Computed values

r2SCAN+rVV10 predicts that KCaBiCl6 in P-31c has a mn* parallel to the (001) plane of 2.4 m_0 and an electron m* (∥ c) of 7.0 m_0. r2SCAN+rVV10 gives monoclinic rubidium potassium molybdenum sulfide (RbKMoS4) in P21/m an electron mass parallel to the b-axis of 0.87 m_0, an effective electron mass at 11° to the ab-plane normal of 4.2 m_0 and a me* at 11° from a of 11 m_0. r2SCAN gives tetragonal cesium sodium vanadium oxide (CsNa2VO4) in I-42m a mn* parallel to the (001) plane of 2.0 m_0 and an electron m* (∥ c) of 2.3 m_0. r2SCAN+rVV10 gives monoclinic thallium terbium yttrium sulfide (Tl3Tb2YS6) in C2/m an out-of-plane (⊥ ab) electron effective mass m* of 0.78 m_0, an electron mass parallel to the b-axis of 1.2 m_0 and an effective electron mass in the a direction of 1.3 m_0. r2SCAN+U gives BaYb2NiO5 in Immm an electron mass parallel to the b-axis of 20 m_0, an electron m* (∥ c) of 24 m_0 and an effective electron mass in the a direction of 35 m_0. r2SCAN gives BiAlO3 in Pcca an electron m* (∥ c) of 0.39 m_0, an electron mass parallel to the b-axis of 0.40 m_0 and an effective electron mass in the a direction of 0.42 m_0. r2SCAN+rVV10 gives monoclinic tantalum pentabromide in C2/m an electron mass parallel to the b-axis of 4.9 m_0, an effective electron mass at 25° to the ab-plane normal of 5.8 m_0 and a me* at 7° from [10−1] of 12 m_0. r2SCAN+rVV10 gives monoclinic UO2(O2)·4H2O in C2/c an electron m* (∥ c) of 5.1 m_0.